{"formula": "CoTaTe2", "sg": "P3m1", "xc": "r²SCAN+rVV10", "volumetric mass density [g/cm3]": 8.69, "cohesive energy E_c [eV atom⁻¹]": 4.97}
{"formula": "Li5P", "sg": "R3m", "xc": "r2SCAN meta-GGA", "net magnetic moment μ [μB/atom]": 0.00}
{"formula": "Na2WS4", "sg": "I-42m", "xc": "HSE06 hybrid DFT", "computed minimum direct band gap [eV]": 2.24}
{"formula": "ThSbN", "sg": "I4/mmm", "xc": "r2SCAN meta-GGA", "volumetric mass density [g/cm3]": 8.62, "energy relative to competing phases [meV per atom]": 0, "cohesive energy E_c [eV atom⁻¹]": 5.89, "electronic density of states at the Fermi level N(E_F) [per eV per atom]": 0.18}
{"formula": "LiBe2P2", "sg": "P-3m1", "xc": "isotropic Eliashberg theory in r²SCAN", "r2SCAN superconducting transition temperature from isotropic Eliashberg theory [K]": 5.2}
{"formula": "ReTe2", "sg": "F-43m", "xc": "HSE06 hybrid DFT", "computed minimum direct band gap [eV]": 1.02, "computed E_gap with SO coupling [eV]": 0.31}
{"formula": "OsSb2", "sg": "Pnnm", "xc": "DD-r²SCANH with spin-orbit coupling", "computed band gap [eV]": 0.81, "experiment": "band gap 0.2 eV"}
{"formula": "Cd(OH)2", "sg": "Fdd2", "xc": "r²SCAN+D4", "volumetric mass density [g/cm3]": 4.21, "energy relative to competing phases [meV per atom]": 61, "experiment": "Cd(OH)2 (P-3m1): density 4.79 g/cm³ (given as specific gravity)"}
{"formula": "SrPdCd2", "sg": "Cmcm", "case": "wavelength: 532, thickness: 10", "xc": "DFT (PBEsol)", "minimum principal-axis plasma energy ħω_p,min [eV]": 3.61, "reflectance R at λ = 532 nm [%]": 54, "−ε_1/ε_2 at 532 nm": 0.51, "lightness in CIE L*a*b* colour space": 82, "a*": 7, "b* color value (+ yellow, − blue)": 9}
{"formula": "BaMg2", "sg": "P6_3/mmc", "xc": "r2SCAN meta-GGA", "minimum over directions of the r2SCAN phonon-limited resistivity ρ at 300 K [μΩ cm]": 43.30, "resistivity anisotropy ρ_max/ρ_min (r2SCAN)": 3.07, "ρ_ph(77 K) from Ziman's formula with r2SCAN [μΩ cm]": 11.01, "r2SCAN phonon-limited TCR at 300 K [% per K]": 0.348, "Drude relaxation time at 300 K (r2SCAN) [fs]": 9.6, "plasma energy ħω_p (r2SCAN) [eV]": 3.02}
{"formula": "PrPd5Zn2", "sg": "I4/mmm", "xc": "DFT (PBEsol)", "shear modulus [GPa]": 50, "E [GPa]": 136}
{"formula": "distorted infinite-layer CaFeO2", "xc": "r2SCAN meta-GGA", "maximum eigenvalue of the hole effective-mass tensor [m_e]": 7.12, "energy separation between the highest and second-highest valence bands at the VBM k-point [eV]": 0.00, "minimum energy separation to the next conduction band for states near the CBM [eV]": 0.67, "smallest separation ΔE_min to the next band for near-edge hole states [eV]": 0.00}
{"formula": "NdZnSbO", "sg": "P4/nmm", "xc": "r2SCAN meta-GGA", "average volume per atom [Å³/atom]": 20.8}
{"formula": "TlCuTe2", "sg": "P4/nmm", "xc": "r²SCAN+rVV10", "heat of formation [eV atom⁻¹]": -0.16, "experiment": "TlCuTe2 (phase not stated): formation enthalpy -72.6 kJ/mol (298 K, EMF)"}
{"formula": "RaSr2Ca", "sg": "P4/mmm", "xc": "r2SCAN meta-GGA", "computed band gap [eV]": 0.00}
{"formula": "CaAl2Te4", "sg": "I-4", "xc": "r2SCAN meta-GGA", "computed minimum direct band gap [eV]": 2.91}